Q: What does RPBE give for fcc Cu Σ11 (113)[1-10] symmetric tilt grain boundary containing Mo solute (area per solute atom of 0.85 nm²) (remark: the same calculation in r2SCAN missed its lab check)?
A: The solute segregation energy to the lowest-energy site from a substitutional site in bulk Cu (negative if bound) is -0.12 eV.

Task: estimate the ωB97X-D3(BJ) result for gaseous Mo(CF3)F5⁻ (doublet, anion of: pentafluoro(trifluoromethyl)molybdenum).
Answer: net atomic charge of molybdenum in the Hirshfeld scheme 0.84 e, total Hirshfeld charge of the CF₃ fragment -0.40 e, least positive Hirshfeld partial charge on a single terminal fluorine at the molybdenum center -0.33 e, most positive Hirshfeld partial charge on a single terminal F at the Mo centre -0.24 e, Hirshfeld spin population on the Mo atom 0.81 and Hirshfeld-integrated spin density ρ_s on the trifluoromethyl group 0.01

Q: What does HSE06-D3(BJ)//r2SCAN+rVV10 give for the etch step (*O)SiF3 + PF5(g) → *OPF4 + SiF4(g) (PF5 breaking the last Si-O back bond; once the site has reacted with 1 HF) on low-quartz SiO2 (0001) surface covered with geminal silanols at 9.7 OH groups per nm² (1.44 nm² supercell) (remark: r2SCAN+rVV10 missed its lab check on barriers; includes a rearrangement after desorption; the saddle covers only part of the step)?
A: The overall reaction barrier, taken as the greatest climb from any state to a later one on the energy profile including desorption is 3.18 eV.

Q: What does LAK on r2SCAN geometries give for a Ga atom (bonded to 4 O at 1.81 to 1.91 Å) in amorphous multicomponent oxide with In, Ga and Zn cations in a mole ratio of 1:1:2 (quenched structure 1, no defects) (remark: such values missed their lab check; a learned potential made the glass)?
A: The C_Q (e²qQ/h) of ⁷¹Ga is -17.3 MHz.